At the r2SCAN meta-GGA level, Pd2RhSi (Fmmm) shows an interband ε_2 at 3 eV of 14 and an interband ε_2 at 5 eV of 7.2.
According to r2SCAN meta-GGA, YSc2Au intermetallic (Immm, no. 71) has an interband ε_2 at 0.5 eV of 71, an interband ε_2 at 0.75 eV of 47, an interband ε_2 at 1 eV of 27, an interband ε_2 at 1.25 eV of 21, an interband ε_2 at 1.5 eV of 19 and an interband ε_2 at 2 eV of 15.
At the r2SCAN meta-GGA level, NbWPd intermetallic (P4/nmm, no. 129) shows an interband ε_2 at 3 eV of 25 and an interband ε_2 at 5 eV of 15.
According to r2SCAN meta-GGA, Zr3RhZn2 intermetallic (P4/mmm, no. 123) has an interband ε_2 at 3 eV of 10 and an interband ε_2 at 5 eV of 9.4.
According to r2SCAN meta-GGA, Fe2IrPt intermetallic (I4/mmm, no. 139) has an interband ε_2 at 0.5 eV of 15, an interband ε_2 at 0.75 eV of 17, an interband ε_2 at 1 eV of 39, an interband ε_2 at 1.25 eV of 43, an interband ε_2 at 1.5 eV of 41 and an interband ε_2 at 2 eV of 50.
According to r2SCAN meta-GGA, Cu2Ag5 intermetallic (C2/m, no. 12) has an interband ε_2 at 0.5 eV of 24, an interband ε_2 at 0.75 eV of 9.8, an interband ε_2 at 1 eV of 3.6, an interband ε_2 at 1.25 eV of 1.9, an interband ε_2 at 1.5 eV of 1.3 and an interband ε_2 at 2 eV of 1.8.
According to r2SCAN meta-GGA, TcTeS (F-43m) has an interband ε_2 at 0.5 eV of 4.3, an interband ε_2 at 0.75 eV of 4.8, an interband ε_2 at 1 eV of 7.8, an interband ε_2 at 1.25 eV of 14, an interband ε_2 at 1.5 eV of 15 and an interband ε_2 at 2 eV of 17.
At the r2SCAN meta-GGA level, RhPt6Al (P4/mmm) shows an interband ε_2 at 0.5 eV of 114, an interband ε_2 at 0.75 eV of 68, an interband ε_2 at 1 eV of 49, an interband ε_2 at 1.25 eV of 42, an interband ε_2 at 1.5 eV of 37 and an interband ε_2 at 2 eV of 27.